Calculated properties

Task: estimate the PBE+D3(BJ) result for a sheet of InS (space group R3m) (2 layers).
Answer: nearest-neighbor distance averaged over all atoms 2.532 angstrom, out-of-plane distance between the outermost atoms 13.23 angstrom and average spacing between adjacent layers 8.053 angstrom

Q: What does DFT-PBE give for a neutral vacancy on the ruthenium sublattice (site 2 of 2) in WMoRu$_{6}$ (space group #187) (24-atom supercell)?
A: The average outward displacement of the defect's nearest neighbors is -0.013 angstrom and the greatest distance moved by any host atom is 0.051 angstrom.

Q: What does DFT (LDA) give for WIrO$_{4}$(0 1 0) surface (space group #65) (thickness t = 9.9 Å)?
A: The nearest-neighbor distance averaged over all atoms is 1.948 angstrom, the distance between the top and bottom atomic planes of the slab is 9.055 angstrom and the separation of the closest pair of atoms is 1.908 angstrom.

Q: What does rSCAN give for the (110) surface of chalcopyrite BeSiN2 (space group I-42d) (8.6 Å film)?
A: The conduction band minimum below the vacuum level is 3.36 eV.

Q: What does DFT (LDA) give for Ti$_{2}$MnOs (space group #225)?
A: The magnetic moment per atom is 0.10 μ_B/atom.

Task: estimate the DFT-PBEsol result for Ta$_{2}$CN(1 0 0) surface (space group #44) (thickness t = 4.5 Å).
Answer: density of states within about 0.2 eV of the Fermi energy 0.723 states/eV per atom

Q: What does PET-MAD-S 1.6+D3(BJ) (machine-learned potential) give for an atomically thin sheet of BiSbTe$_{2}$Se (space group #160) (layer count 3)?
A: The cleavage energy E$_{cl}$ is 0.41 J m⁻².

Task: estimate the DFT-PBE result for Sn4SiGe3 (space group Cm).
Answer: formation enthalpy 0.09 eV/atom

Q: What does HSE06@PBE give for bismuth tellurium iodide (BiTeI) (space group #156)?
A: The calculated minimum direct energy gap is 1.700 eV.
Experimentally, BiTeI (P-3m1) has a band gap of 0.38 eV.

Task: estimate the DFT-r2SCAN result for the (110) surface of TiNbSi4 (space group F222) (6.2 Å film).
Answer: E$_{surf}$ 2.49 J m⁻²

Q: What does DFT-PBE give for the (11-20) surface of AuPdSn2 (space group P-3m1) (6.3 Å film)?
A: The density of states within about 0.2 eV of the Fermi energy is 0.455 states/eV per atom.

Q: What does MACE-MPA-0 (machine-learned potential) give for scheelite-type zirconium(IV) silicate(0 0 1) surface (thickness t = 5.2 Å)?
A: The E$_{surf}$ is 0.82 J m⁻².

Task: estimate the DFT-PBE result for B2 TiRu(1 1 0) surface (thickness t = 10.9 Å).
Answer: E$_{surf}$ 2.53 J m⁻²

Task: estimate the DFT-PBEsol result for MgPt$_{2}$Al (space group #4).
Answer: lowest optical phonon frequency at Γ (imaginary shown as negative) 72.80 cm⁻¹

Q: What does WC give for Li$_{2}$TaNbO$_{6}$ (space group #148) (remark: doubtful: it includes the strain energy of another functional's geometry)?
A: The formation enthalpy is -2.74 eV/atom.

Q: What does DFT-r2SCAN give for Ti substituting for Sc (8-fold site) in Sc5Si3 (space group P63/mcm) (5% Ti) (remark: doubtful: the average over energy may be far from the value at the Fermi level itself, and can even change the other way)?
A: The density of states within about 0.4 eV of the Fermi energy is 0.643 states/eV per atom.

Task: estimate the SevenNet-0 (machine-learned potential) result for a neutral vacancy on the scandium sublattice in half-Heusler ScPtSb (space group #216) (24-atom supercell, elemental reference states).
Answer: formation energy 3.06 eV

Task: estimate the LAK result for a cadmium-for-indium substitution in Ir$_{3}$In (space group #221) (substituted fraction x = 1/8).
Answer: density of states within about 0.4 eV of the Fermi energy 0.894 states/eV per atom

Task: estimate the DFT-PBEsol result for NiFe(11$\bar{2}$0) surface (space group #187) (thickness t = 4.9 Å).
Answer: E$_{surf}$ 2.61 J m⁻²

Task: estimate the DFT (LDA) result for In$_{2}$NCl (space group #31) (remark: doubtful: it includes the strain energy of another functional's geometry).
Answer: formation enthalpy -0.27 eV/atom

Q: What does MACE-MPA-0 (machine-learned potential) give for strontium sulphite (SrSO$_{3}$) (space group #11)?
A: The volume is 15.2 A^3/atom.

Q: What does DFT-PBEsol give for zinc-blende aluminum monophosphide(1 1 0) surface (space group #216) (thickness t = 3.9 Å)?
A: The nearest-neighbor distance averaged over all atoms is 2.292 angstrom, the distance between the top and bottom atomic planes of the slab is 2.305 angstrom and the separation of the closest pair of atoms is 2.292 angstrom.

Q: What does DFT-PBE give for neutral interstitial hydrogen in diiron trioxide (Fe$_{2}$O$_{3}$) (space group #167) (40-atom host supercell, Fe-rich regime)?
A: The formation energy is 0.86 eV.

Task: estimate the DFT-PBE result for Mg$_{4}$PdZn (space group #12).
Answer: volume 18.7 A^3/atom